- a bilayer of WSiGeN4 (N-Ge-N-W-N-Si-N from the bottom) on WSiGeN4 (N-Si-N-W-N-Ge-N from the bottom) with its upper layer shifted 5/12 of the cell's long diagonal from AbBcBbA AbBcBbA stacking, sites lettered from the bottom, anions in capitals, AbBcBbA BcCaCcB is at 1/3: r²SCAN+rVV10 (remark: not checked against measurements) energy relative to AbBcBbA BcCaCcB stacking 8.64 meV per unit cell, vertical separation between the closest atomic planes of neighboring layers 2.903 Å, electrostatic potential difference (vacuum above minus vacuum below) 60.3 mV